Computed values

Formula	Symmetry	System	Method	Remark	Result
alpha-quartz SiO₂	#154	chromium replacing silicon, N↑ − N↓ equivalent to 1 μB at q = +1 and 2 μB at q = 0	DFT-r2SCAN	such barriers missed their lab check, and real ones can be far lower	hole capture barrier from Marcus theory (initial charge state 0) 0.01 eV
monoclinic HfO₂	-	strontium replacing hafnium, net spin moment: 0 μB for charge 0, 1 μB for charge -1, metastable defect configuration for charge -1	DFT-r2SCAN	one charge is never the lowest (negative U); the carrier changes its orbital on the way; one vibration describes it poorly; the host also self-traps holes; from an extrapolated curve; such barriers missed their lab check, and real ones can be far lower	hole capture barrier from Marcus theory (initial charge state -1) 0.67 eV